SevenNet-l3i5 (machine-learned potential) gives KLaFeCl6 [P312] (remark: without LO-TO splitting) a highest zone-center phonon frequency of 237 cm⁻¹.
mBEEF gives Cs2BaF4 (cesium barium fluoride) [#139] a mean electron effective mass of 0.55 electron masses.